We ran r2SCAN+U on LaBiFe₂O₆ (R3, No. 146) and found that its formation energy is -2.18 eV/atom.
When ordered In₀.₂₅Al₀.₇₅Sb (P-43m, No. 215) is calculated with DD-r2SCANH with spin-orbit coupling, the excess of the least direct gap over the band gap by DD-r2SCANH is 0.00 eV.